Calculated properties

Ga₅AlAs₂Sb₄ in Pmm2, neutral As_Ga defect (site 1 of 5), supercell of 24 atoms by r2SCAN+D3(BJ) → net μ_spin per cell 0.000 Bohr magnetons, largest local spin magnetic moment μ_spin 0.000 Bohr magnetons
Pb₂SnS₂Se in Pm, P_S defect (site 4 of 4), 1 of 8 replaced by DFT-HSE06 → calculated E_LUMO − E_HOMO 0.000 eV
Fe2Pt2Ni3 in I4/mmm, Zn substituting for Pt, 1 in 10 by DFT-PBEsol → density of states within about 0.4 eV of the Fermi energy 1.211 states/eV per atom, spin polarization near E_F -43.93 %, net μ_spin per cell 37.9 Bohr magnetons, largest local spin magnetic moment μ_spin 2.706 Bohr magnetons
Ti₆PtSn₂ in P6̄2m, neutral Tiᵢ defect, supercell of 27 atoms by SCAN → density of states within about 0.4 eV of the Fermi energy 0.982 states/eV per atom
nickel(II) telluride (NiTe) in R3m, sheet, 3-layer slab by r2SCAN+rVV10+SOC → density of states within about 0.2 eV of the Fermi energy 0.703 states/eV per atom
NbNi₂Te₂Se in P1̄, neutral Ni_Se defect, relative to the pure elements, supercell of 36 atoms by r2SCAN+rVV10 → E_f 3.3 eV
Ti₂TaSi₆ in C222 by r2SCAN+SOC → volume 14 Å³/atom
ScCoPtGa in F4̄3m by DFT-PBEsol → volume 14 Å³/atom